Computed values

- MgNi₂ [Fd3̄m, no. 227], point defect Co_{Ni}, 1 of 16 replaced: AM05 (remark: doubtful: it includes the strain energy of another functional's geometry) substitution energy 0.4 eV